With HSE06 ΔSCF on r2SCAN+rVV10 geometries, we obtain for a surface Ga atom (bonded to 3 O, and to Cl of the adsorbate; level with the adsorbate-free surface's top heavy atom) beside intact adsorbed MoO2Cl2 on bare β-Ga2O3(010) (coverage 0.73 per nm²) (remark: its lab check passed, but had no case like this; the surface is metastable, as it has a lower form; at best metastable, as a reacted form is lower) a core-level Ga 2p3/2 binding-energy shift (relative to the substrate's own line) of 0.07 eV.